Simulation summary

r²SCAN predicts that GaP in F-43m, no. 216 (in tension along [111], other stresses relaxed) has a volume strain ε_V in tension at ε = 1% of 0.7 %, a volume strain ε_V in tension at ε = 2.5% of 1.7 %, a volume strain ε_V in tension at ε = 5% of 3.5 %, a volume strain ε_V in tension at ε = 7.5% of 5.3 %, a volume strain ε_V in tension at ε = 10% of 7.4 % and a volume strain ε_V in tension at ε = 12.5% of 9.6 %.
optB88-vdW//r2SCAN+rVV10 predicts that the reaction MoO2Cl2 → MoO2Cl2* (between the inhibitors) at a full inhibitor layer of bis(dimethylamino)dimethylsilane (bound by SiMe2(NMe2)2 → SiC6H17N2* + ½ H2; 1.9 per nm²) on bare (0001) face of ruthenium (1.57 nm² cell) (remark: not checked against measurements; the inhibitors move aside, over an unknown barrier; the top may be a constrained point on the way into the layer) has a saddle-point energy relative to the isolated reactants of -0.84 eV.
HSE06 ΔSCF predicts that the mean line of the regular O atoms inside the amorphous SiO2 on the channel's lower face in a stack of Si(110)/SiO2/HfO2 stack (remark: one small model of the interface; includes this model's interface dipole) has an O 1s BE shift (vs. mean line inside the a-SiO2 on top of the channel) of -0.12 eV.
PBEsol ΔSCF on r2SCAN+rVV10 geometries predicts that a surface Ru atom (bonded to 6 Al and 4 Ru, and to Ti of the adsorbate; 0.1 Å below the adsorbate-free surface's top heavy atom) beside intact adsorbed TiF4 on bare RuAl (110) substrate (coverage 1.00 per nm²) (remark: its lab check passed, but had no case like this) has an E_B(Ru 3d5/2) − E_B(substrate Ru 3d5/2) of 0.16 eV.
HSE predicts that Zn_Si–Ge_Si in Si (charge +1, spin 3/2, about C3v symmetry, nucleus: Si with 4 Si at 2.35 to 2.36 Å, 3.82 Å from the atom with the most spin, mean of 3 alike) (remark: the ground state is unsure; probably depends on the cell's size; sensitive to the k-mesh; the isotropic part lacks core polarization) has a smallest-magnitude principal value of the ²⁹Si hyperfine tensor of 1.42 MHz, an intermediate-magnitude principal value of the ²⁹Si hyperfine tensor of 1.53 MHz and a largest-magnitude principal value of the ²⁹Si hyperfine tensor of -2.78 MHz.
r2SCAN+rVV10 predicts that titanium-doped HfO2, monoclinic P21/c polymorph, 6.25% cation-site doping (clamped to the polar phase's (001) plane at -3% biaxial strain, in its own lowest orientation, one quasi-random Hf30Ti2O64 cell) has a lattice parameter β of the monoclinic cell of 97.7 °, a unit-cell volume per cation site of 32.63 Å^3 and an in-plane film stress, averaged over the two in-plane directions (tensile > 0) of -14.7 GPa.
harmonic transition-state theory on RPBE//rev-vdW-DF2 predicts that the CH3NC(CH3)NCH* + O* → CH3NC(CH3)NC* + OH* step on the (111) surface of Ni has a log10 of the forward rate coefficient in s⁻¹ per surface site at 200 °C, for unit coverages of the reactants of -0.1, a log10 of the forward rate coefficient in s⁻¹ per surface site at 300 °C, for unit coverages of the reactants of 2.3, a log10 of the forward rate coefficient in s⁻¹ per surface site at 400 °C, for unit coverages of the reactants of 3.9 and a log10 of the reverse rate constant in s⁻¹ at 300 °C, per site at unit coverages of -1.2.
binary-encounter-Bethe (BEB) theory on Hartree-Fock orbitals with an ωB97M-V threshold predicts that gaseous Hf(NH2) (name: amidohafnium) (remark: not checked against measurements; its ionization threshold is unsure; Hartree-Fock's electronic state may differ from DFT's) has a total electron-impact ionization cross section at 50 eV of 9.12 Å², a total electron-impact ionization cross section at 70 eV of 8.91 Å², a total electron-impact ionization cross section at 100 eV of 8.22 Å², a total electron-impact ionization cross section at 200 eV of 6.15 Å², a total electron-impact ionization cross section at 500 eV of 3.50 Å² and a total electron-impact ionization cross section at 1000 eV of 2.10 Å².
harmonic transition-state theory on rev-vdW-DF2 predicts that the reaction Ti(N(CH3)2)4* + H* → Ti(N(CH3)2)3* + HN(CH3)2* on Al-terminated γ-TiAl(110) (remark: this method missed its lab check on barriers; a lower path, on which other bonds change too, may exist) has a log10 of the forward rate coefficient in s⁻¹ per surface site at 200 °C, for unit coverages of the reactants of -2.7, a log10 of the forward rate coefficient in s⁻¹ per surface site at 300 °C, for unit coverages of the reactants of 0.2, a log10 of the forward rate coefficient in s⁻¹ per surface site at 400 °C, for unit coverages of the reactants of 2.2 and a log10 of the reverse rate constant in s⁻¹ at 300 °C, per site at unit coverages of -6.9.
binary-encounter-Bethe (BEB) theory on Hartree-Fock orbitals with an ωB97M-V threshold predicts that gaseous TaCl4(StBu) (name: (tert-butanethiolato)tetrachlorotantalum) (remark: not checked against measurements; Hartree-Fock's electronic state may differ from DFT's) has an electron-impact ionisation rate coefficient for Maxwellian electrons at kT = 2 eV of 4.7e-16 m³/s, an electron-impact ionisation rate coefficient for Maxwellian electrons at kT = 3 eV of 4.5e-15 m³/s, an electron-impact ionisation rate coefficient for Maxwellian electrons at kT = 5 eV of 3.4e-14 m³/s and an electron-impact ionisation rate coefficient for Maxwellian electrons at kT = 10 eV of 1.9e-13 m³/s.
PBE0-D3(BJ)/SMD//B3LYP-D4 gives the aqueous cleavage of the Si-H bond of Si(OSiH3)3-H (a cluster model of silicon's native oxide) by water (3 further explicit waters, in pure water, associative path) (remark: this method missed its lab check) a Gibbs free energy barrier at 25 °C (largest rise from the reactants or any preceding minimum) of 102.8 kJ/mol and a log10 of the Eyring rate constant per bond (s⁻¹) in pure water at 25 °C of -5.2.
r²SCAN gives B segregant at the coincidence interface between Cu(111) and β-Si3N4(0001) (one solute atom per 0.50 nm², matched at 9:1 surface cells, rotated by 0°, Si3N4 strained by -0.3% and -0.3%) (remark: this method missed its lab check; an idealized interface, with no sites tried inside the Si3N4; the fracture surfaces are metastable; may not be fully relaxed; the conductor would break within itself first) a Rice-Wang strengthening energy per solute atom (positive = strengthening, negative = embrittling), solute remaining on the Cu surface of 0.02 eV and a ΔW_sep per unit area, solute staying with the Cu slab on separation of 0.01 J/m2.
harmonic transition-state theory on optB88-vdW//rev-vdW-DF2 predicts that SiBrN(CH3)2(a) → N(CH3)2(a) + SiBr(a) at the Si-terminated WSi2(112) surface, tetragonal polymorph (remark: the same calculation in rev-vdW-DF2 missed its lab check on barriers) has a log10(k_f/s⁻¹) at 200 °C of 11.7, a log10(k_f/s⁻¹) at 300 °C of 12.0, a log10(k_f/s⁻¹) at 400 °C of 12.2 and a log10 of the reverse rate constant in s⁻¹ at 300 °C, per site at unit coverages of 9.8.
r2SCAN+rVV10 predicts that the removal of one surface atom as IrF6(g) on Ir(111) surface carrying 7.9 adsorbed fluorine atoms per nm², with no termination before adsorption (0.76 nm² cell) (remark: not checked against measurements; an upper bound) has a ΔE_rem (minimum over sites found, any ligands supplied by the surface) of 6.58 eV.
GGA-PBEsol predicts that perovskite SrTiO3:Hf (1 Hf_Ti per 4 f.u.) ((111) film clamped to the lattice of SrRuO3, space group P1, pseudocubic axes a ≤ b ≤ c) (remark: not checked against measurements; for one orientation of the dopants; the cell is polar, so this may be a frozen ferroelectric's response; omits the quantum motion that keeps real SrTiO3 non-polar; includes local shifts around the defects) has an ionic polarization calculated from formal charges of 9.9 μC/cm2.
r2SCAN+rVV10 gives GaN in the flat-layer P6_3/mmc-type hexagonal structure (planarity imposed), 33.3% of cation sites occupied by La (clamped to the wurtzite phase's (0001) plane at 0% biaxial strain, one quasi-random Ga32La16N48 cell) an effective coordination number (ECN) of Ga of 3.3, a mean interatomic distance from Ga to its bonded neighbors of 1.920 Å, an effective coordination number (ECN) of La of 4.1, a mean interatomic distance from La to its bonded neighbors of 2.400 Å, an effective coordination number (ECN) of N of 2.5 and a mean interatomic distance from N to its bonded neighbors of 1.938 Å.
rev-vdW-DF2 gives MoOCl4 adsorbed on Si-terminated Mo3Si(110) (remark: this method missed its lab check) a surface binding energy of the adsorbate, E_b (negative if bound) of -3.48 eV and a ΔE_form (ref. Mo(s), HCl(g), H2O(g), H2(g)) of -4.28 eV.
RPBE ΔSCF on r2SCAN+rVV10 geometries predicts that a surface Al atom (bonded to 6 Ni and 3 Al, and to O of the adsorbate; 0.2 Å above the adsorbate-free surface's top heavy atom; one of 2 alike) beside intact adsorbed CO2 on bare NiAl (110) substrate (coverage 1.08 per nm²) (remark: its lab check passed, but had no case like this; its calibration, in a metal, may not carry over; at best metastable, as a reacted form is lower) has an Al 2p3/2 core-level binding energy relative to E_F (calibrated against one experimental peak) of 73.03 eV.
r2SCAN+rVV10 gives the reaction [C2H5O]* + Ru(tmm)(CO)3 → [C2H5O]Ru(tmm)(CO)2* + CO (Ru(tmm)(CO)3 = tricarbonyl(trimethylenemethane)ruthenium) at a full inhibitor layer of ethanol (bound by EtOH + OH* → C2H5O* + H2O; 4.1 per nm²), less one molecule per cell, on amorphous TiO2 surface bearing 4.1 OH groups per nm² (1.46 nm² cell) (remark: an unconfirmed saddle; one patch of a glass that a learned potential made) a Bader net atomic charge of the reacting O at the saddle point of -1.15 e, a Bader net atomic charge of the reacting Ru at the saddle point of 0.90 e and a Bader net atomic charge of the reacting C at the saddle point of 1.15 e.
HISS predicts that missing O atom near the interface of amorphous Al2O3 with amorphous InGaZn4O7 (6.7 Å into the amorphous InGaZn4O7 from interface 2, at a site bonded to 1 Ga + 1 In + 1 Zn) (remark: one site in one model; a metastable level in HSE06; the same calculation in HSE06 missed its lab check) has a trap energy E_T − E_V for the +1/0 transition, with respect to the a-InGaZn4O7 valence band of 2.17 eV.
HSE predicts that V_C–B_Si in 4H-CSi (4H polytype, charge 0, spin 1/2, on the hexagonal site of C and the quasi-cubic site of Si, about Cs symmetry, nucleus: Si with 3 C at 1.88 Å, with the most spin) has a net unpaired spin inside the atomic Voronoi polyhedron of 0.407 electrons, a s-orbital spin population in the atom's PAW sphere of 0.045 electrons, an atomic p spin population ρ_p (PAW sphere) of 0.154 electrons and a N_d↑ − N_d↓ in the atom's PAW sphere of 0.001 electrons.
HISS predicts that Pt_Ga in CuAu-I ordered In0.5Ga0.5As (net spin 0 μB at charge +1 and 1 μB at charge 0) (remark: the spin is unsure; such values missed their lab check) has a PL FWHM (0 K, electron capture, initial charge +1) of 0.10 eV.
r2SCAN+rVV10 gives one B atom on free-standing pristine monolayer h-BN (where it lands) a calculated E_gap(Γ) for a sheet supercell of 72 atoms of 1.77 eV.
HSE06 ΔSCF on r2SCAN+rVV10 geometries gives a surface Hf atom (bonded to 7 O; 1.8 Å below the adsorbate-free surface's top heavy atom) beside intact adsorbed HfCl4 on HfO2(-111) (monoclinic, hydroxylated, 2.3 terminal OH nm⁻² + 2.3 bridging OH nm⁻²) (coverage 0.76 per nm²) (remark: its lab check passed, but had no case like this; partly dissociated, with a bond stretched by over 18%; at best metastable, as a reacted form is lower; a bond of the surface opens; less sure for a transition metal in a compound) an E_B(Hf 4f7/2) − E_B(substrate Hf 4f7/2) of -0.01 eV.
B2GP-PLYP-D3(BJ)//ωB97X-D3(BJ) predicts that the gas-phase dissociative electron attachment e⁻ + WOF4(OMe2) → WOF3(OMe2)⁻ (as loosely held pieces) + F (remark: not checked against measurements; a ground state's spin is unsure) has a 0 K thermochemical limit for the reaction of 3.72 eV.
DD-PBE0 on HSE06 geometries predicts that H_i–V_Al in alpha-Al2O3 (charge 0, spin 1, about C1 symmetry, nucleus: Al with 6 O at 1.83 to 1.96 Å, 1.87 Å from the atom with the most spin) (remark: the ground state is unsure) has a ²⁷Al quadrupolar coupling constant of -2.13 MHz and a net unpaired spin inside the atomic Voronoi polyhedron of -0.007 electrons.
transition-state theory on rev-vdW-DF2//r2SCAN+rVV10 gives tetrakis(dimethylamido)hafnium adsorbed on a full inhibitor layer of methanesulfonic acid (bound by MeSO3H + NH2* → CH3SO3* + NH3; 3.4 per nm²), less one molecule per cell, on a-Si3N4 with 4.3 NH2/nm² and 4.3 NH/nm² (1.16 nm² cell, gas at 10 Pa) (remark: not checked against measurements; one patch of a glass that a learned potential made; the slab has a lower form; with estimated vibrations) a log₁₀ of the equilibrium fractional surface coverage of the undissociated molecule at 250 °C, reactions excluded of -13.4.
r²SCAN gives an O atom (bonded to 1 In and 3 Zn; to 1 In and 2 Zn without the defect; 3.33 Å from the defect) at interstitial H (charge -1; as a hydroxyl; nearest metals Zn at 2.5 Å, Ga at 2.6 Å, Zn at 2.6 Å, Zn at 2.6 Å and In at 2.7 Å) in amorphous In-Ga-Zn oxide (In:Ga:Zn = 3:1:2) (remark: not checked against measurements; a learned potential made the glass; it may ionize in a larger cell; metals trap two of the electrons, and in HSE06 such forms are almost never as stable as charge +1; includes a lasting rearrangement of the glass; without the cell's charged background, about 0.2 eV higher per unit of positive charge; with the core hole its sign may differ) an O 1s XPS binding energy shift (initial-state approximation) referenced to the mean of all O sites in the defect-free film of 0.21 eV and an initial-state ΔBE(O 1s) vs. the same atom without the defect of 0.55 eV.
B2GP-PLYP-D3(BJ)//ωB97X-D3(BJ) predicts that NH2⁻ formation from gaseous SnCl(NH2)3 by electron-induced ion-pair dissociation, leaving SnCl(NH2)2⁺ (remark: not checked against measurements) has a 0 K thermochemical limit for the reaction of 9.68 eV.
r2SCAN+rVV10 predicts that the 180° DW on (11-20) in wurtzite-type BeO (the armchair inversion boundary, at -4% biaxial strain across the polar axis) has an average length of the bonds formed by Be within a ferroelectric domain of 1.606 Å, an average length of the bonds formed by Be at the domain boundary of 1.596 Å and a mean Be bond length at the transition state for domain-wall motion of 1.593 Å.
ωB97M-V/SMD//B3LYP-D4 with no outer waters predicts that aqueous [Sn(NH3)(OH)4(H2O)] (distorted octahedral, singlet) has an IAO net charge q(Sn) of 1.94 e, an intrinsic atomic orbital charge on the ammonia ligand of 0.27 e, an IAO fragment charge of coordinated H2O of 0.16 e, an IAO charge per coordinated OH group (avg.) of -0.59 e and an intrinsic atomic orbital (IAO) charge of the most positive hydrogen of 0.436 e.
r2SCAN-D4//ωB97X-D3(BJ) gives the gas-phase dissociative ionization e⁻ + MoCp(CO)2 → MoCp(CO)⁺ + CO + 2 e⁻ (remark: not checked against measurements) a 0 K thermochemical limit for the reaction of 8.83 eV.